Compound, Space group, System, measured, Functional, Calculated E_g [eV]
Bi₇Hf₄Sb, #121, -, -, HSE12s+SOC, 0.00
WCo3, Pmmn, "(100) surface, 8.1 Å film", -, r²SCAN, 0.00
KTlO2, R-3m, "(11-20) surface, 6.9 Å film", -, HISS, 3.45
PdAu2Sn6, C2/m, "(100) surface, 15.1 Å film", -, HSE06, 0.00
Hf₃N₄Sc₂, #164, "(101̄1) surface plane, 8.1 Å thick film", -, HSE12s, 0.00
Y2ScGa6, P6/mmm, "(10-10) surface, 6.3 Å film", -, HISS, 0.00
Br₃CaCs, #63, "(100) surface plane, 4.3 Å thick film", -, HSE06, 5.39
PbBiPO5, P-1, -, -, DD-r²SCANH+SOC, 5.44
Ir₂Rh, -, "slab model of the (001) surface, t ≈ 11 Å, outermost Rh atoms replaced with Co", -, HSEsol, 0.00
Ag₄AlCu₃, #160, -, -, PBEsol, 0.00
AgBaBiSSe₂, #63, -, -, r²SCAN, 1.63
InPt₂Sn₃Sr₂, #8, "(010) surface plane, 6.6 Å thick film", -, r²SCAN, 0.00
YRhAu2, I4/mmm, "(100) surface, 4.0 Å film", -, mTASK, 0.00
Sc₃SeSi, -, "slab model of the (100) surface, approximately 15 Å thick, indexed in the ordered unit cell, with Fe on the outermost Sc sites", -, HSE06, 0.00
Fe₂Sb₃, #167, "(101̄1) surface plane, 10.4 Å thick film", -, HSE06, 0.00
CuAgZnSnS4, P21, -, CuAgZnSnS4 (phase not stated): band gap = 1.4 eV, HSE06, 0.89